DFT results

| compound | system | functional | remark | result |
|---|---|---|---|---|
| uncovered (111) face of CoSi₂ with a terminal silicon–cobalt–silicon trilayer | surface Co atom (bonded to H and 7 Si, and to B of the adsorbate; 0.4 Å below the adsorbate-free surface's top heavy atom) beside reacted B2H6 (split into B2H5 (on Co and Si) and H (on Co)), 0.91 nm⁻² coverage | r2SCAN on r2SCAN+rVV10 geometries | other products may be lower | net Bader charge of the cobalt atom in the ground state -0.70 e; QTAIM charge of Co in the presence of the core hole, including the hole's charge -0.49 e |
| bare Co(0001) | surface Co atom (bonded to 9 Co, and to O of the adsorbate; 0.1 Å above the adsorbate-free surface's top heavy atom; one of 3 alike) beside adsorbed atomic O, coverage 1.19 per nm² | r2SCAN on r2SCAN+rVV10 geometries | - | net Bader charge of the cobalt atom in the ground state 0.25 e; QTAIM charge of Co in the presence of the core hole, including the hole's charge 0.10 e; local spin magnetic moment on Co in the ground state 1.87 Bohr magnetons; Co atomic spin moment (core-hole state) 0.56 Bohr magnetons |